Sc₁₁Rh₄In₉ (space group Cmmm) by r2SCAN+rVV10 => formation energy -0.76 eV per atom
TeSe4I (space group C2/m), (40-1) surface by r2SCAN+rVV10 (remark: perhaps lowered by a distortion) => surface energy 0.24 J/m²
Sr₂YNbO₆ (111) (space group P2₁/c) by r²SCAN => ionization potential 5.80 eV
TbMoO₄F (10-2) (space group P2₁/c) by r²SCAN (remark: 4f levels left out) => ionization potential 7.90 eV